DFT-PBEsol run on CuAg2NTe4 (space group P-421m) finished: formation energy = 0.33 eV/atom
BLYP run on Ge3Hg3Se5Te (space group C2/m) (remark: doubtful: it includes the strain energy of another functional's geometry) finished: formation energy = -0.12 eV/atom
DFT-r2SCAN run on WLiNa2O3F3 (space group R3) finished: formation energy = -2.75 eV/atom
WC run on LiCaSeF (space group P4/nmm) finished: formation energy = -2.44 eV/atom
revTPSS run on NbTlBa2O6 (space group Fm-3m) (remark: doubtful: it includes the strain energy of another functional's geometry) finished: formation energy = -2.40 eV/atom
PET-OMat-S (machine-learned potential) run on Y2Ni2In (space group Immm) finished: formation energy = -0.50 eV/atom
PET-OMat-S (machine-learned potential) run on CuCo8 (space group I4/mmm) finished: formation energy = 0.05 eV/atom
SCAN+rVV10 run on In5Au (space group Cmmm) (remark: doubtful: it includes the strain energy of another functional's geometry) finished: formation energy = -0.02 eV/atom